Compound & Space group & System & Theory & Remark & E_vac − E_VBM [eV] \\
\hline
PtTe2 & #186 & two-dimensional crystal, 2 layers & HSE06+D3(BJ) & doubtful & 4.40 \\
Ba2ThAg2Se5 & #12 & (100) slab, 19.0 Å film & HSE06 & - & 4.73 \\
MnC2O6 & #148 & two-dimensional crystal, 2 layers & r²SCAN+rVV10 & - & 8.10 \\
KCN6O2 & P-1 & (010) surface, 12.1 Å film & HSE06 & - & 7.47 \\
Cs2SnBrI3 & #71 & (100) slab, 11.5 Å film & HSE06 & - & 4.96 \\
CsKC2 & #62 & (010) slab, 8.8 Å film & HSE06 & - & 4.07 \\
RbScTe2 & P63/mmc & (11-20) surface, 10.6 Å film & HISS+SOC & - & 4.60 \\
HBiSe2O6 & - & neutral Se vacancy (site 1 of 2) in a sheet, 30-atom cell & optB86b-vdW & doubtful & 5.83 \\
Ti2FePtSb2 & #122 & (110) slab, 6.4 Å film & r2SCAN & - & 4.43 \\
K2GeF6 & Fm-3m & (110) surface, 5.8 Å film & HISS & - & 11.09 \\
MgSnF6 & #148 & (11-20) slab, 10.6 Å film & PBEsol & - & 9.49 \\
K2CuVS4 & #70 & (100) slab, 4.0 Å film & r2SCAN & - & 3.99 \\
Ga2S3 & #36 & two-dimensional crystal, 2 layers & r²SCAN+D3(BJ) & - & 6.90 \\
RbLaSe2 & R-3m & (11-20) surface, 17.6 Å film & PBEsol & - & 4.29 \\
CrGaSe3 & #11 & two-dimensional crystal, 1 layer & rVV10 & - & 5.54 \\
KTlSe3 & #36 & (110) slab, 6.0 Å film & WC & - & 4.18 \\